Calculated properties

Formula & Space group & Case & Method & Remark & Result \\
\hline
MgPt2Ga & P4/mmm & neutral Mg-on-Pt antisite, 32-atom cell, from the pure elements & DFT (PBEsol) & - & E$_f$ 1.4 eV \\
Co2Pt2Ni4SiGe3 & I4mm & - & r2SCAN meta-GGA & - & D$_{calc}$ 10.89 g/cm^3; average nearest-neighbor distance ⟨d$_{NN}$⟩ 2.335 Å; a 4.977 Å; unit-cell parameter c 12.18 Å; mean bond length at the Ge site for 9-fold coordination 2.451 Å; mean bond length at the Si site for 9-fold coordination 2.431 Å \\
orthorhombic W$_2$TiVO$_8$(100) surface & Imm2 & 10.1 Å film & r2SCAN meta-GGA & doubtful: it includes the strain energy of another functional's geometry & γ$_{surf}$ 0.9 J/m^2 \\
orthorhombic Pt$_6$NiZn$_2$(010) surface & Fmmm & 11.2 Å film & HSE06 hybrid DFT & - & net spin moment 0.2 μB per atom \\
tetragonal RhPt$_2$Ni$_5$ & I4/mmm & - & MACE-MPA-0 (machine-learned potential) & - & shear modulus (VRH average) 96.34 GPa; Young's modulus (Voigt–Reuss–Hill average) 252.2 GPa; elastic tensor component C$_{11}$ 366.3 GPa; elastic tensor component C$_{12}$ 124.5 GPa; elastic tensor component C$_{13}$ 177.6 GPa; elastic tensor component C$_{33}$ 290.6 GPa \\
hexagonal ScNi$_2$Sb(10$\bar{1}$0) surface & P6$_3$/mmc & 3.6 Å film & r2SCAN meta-GGA & - & theoretical energy band gap 0.0 eV \\
CoCrAs2 & Pmn21 & (100) surface, 10.4 Å film & HSE06 hybrid DFT & - & density of states N(E) averaged over approximately E$_F$ ± 0.2 eV 0.294 states/eV per atom; spin polarization P close to the Fermi level 22.96 %; highest spin magnetic moment among all atomic sites 3.420 μ_B \\
monoclinic ordered Cd$_{0.2}$Hg$_{0.6}$Zn$_{0.2}$Te & Cm & - & HSE06 hybrid DFT & - & theoretical largest eigenvalue gap in the neighborhood of the Fermi level 0.404 eV; theoretical E$_{LUMO}$ − E$_{HOMO}$ 0.404 eV \\
rhombohedral Mg$_2$Hf$_2$Pt$_3$ & R3m & Pb atom occupying a Mg lattice site (PbMg) (13-fold site), 1 in 8 & r²SCAN+SOC & - & density of states N(E) averaged over approximately E$_F$ ± 0.4 eV 0.369 states/eV per atom \\
monoclinic Ca$_2$Sn$_3$O$_8$ & C2/m & Ta atom occupying a Sn lattice site (TaSn) (site 1 of 2), 1 in 6 & BEEF-vdW & - & theoretical largest eigenvalue gap in the neighborhood of the Fermi level 2.597 eV; theoretical E$_{LUMO}$ − E$_{HOMO}$ 0.000 eV \\
tetragonal TiAlN(100) surface & I$\bar{4}$m2 & 4.2 Å film & HSE06 hybrid DFT & doubtful: it includes the strain energy of another functional's geometry & γ$_{surf}$ 1.2 J/m^2 \\
tetragonal WRh$_2$(001) surface & I4$_1$/amd & 5.7 Å film & SG4 & - & electron work function 4.8 eV \\
orthorhombic NiAuSn$_2$(100) surface & Pmmn & 7.7 Å film & HSE03 & - & density of states N(E) averaged over approximately E$_F$ ± 0.2 eV 0.454 states/eV per atom \\
Ta$_2$NbP & - & (010) film, about 14 Å thick (on the ordered crystal's own axes), with V for the outermost Nb & r2SCAN meta-GGA & - & density of states N(E) averaged over approximately E$_F$ ± 0.2 eV 0.713 states/eV per atom \\
rhombohedral Y$_2$Se$_3$(10$\bar{1}$1) surface & R$\bar{3}$c & 11.7 Å film & r2SCAN meta-GGA & - & γ$_{surf}$ 0.9 J/m^2 \\
orthorhombic Mo$_2$Si$_3$C$_5$(010) surface & Imm2 & 22.9 Å film & HSE06 hybrid DFT & - & density of states N(E) averaged over approximately E$_F$ ± 0.2 eV 0.229 states/eV per atom \\